DFT results

Crystal  Symmetry  Case  Functional  Result
MgNa₂GeO₄  C2/m, no. 12  -3% biaxial strain parallel to (001)  GGA-PBEsol  length of lattice vector a 10.48 angstrom; unit-cell edge length b 2.899 angstrom; unit-cell parameter c 5.242 angstrom; theoretical density 4.375 g/cm^3; average nearest-neighbor distance 2.024 angstrom; minimum first-shell coordination distance d_min of Ge 1.899 angstrom
Si5Ge7  C2  -  PET-OMat-S (machine-learned potential)  formation enthalpy 0.18 eV per atom